Simulation summary

Nb4AsP3 in Cm by PBEsol -> volume 15.9 Å³/atom
low quartz (silicon dioxide) by PBE -> calculated band gap 5.85 eV [experiment: band gap = 9.0 eV (quartz, approximate)]
Ba3ZrTi2O9 in P4/mmm by WC -> electron effective mass 0.62 m_e
TiWN in P3m1 by RPBE -> density of states within about 0.2 eV of the Fermi level 0.440 states/eV per atom, mean Fermi velocity 5.137 10⁵ m/s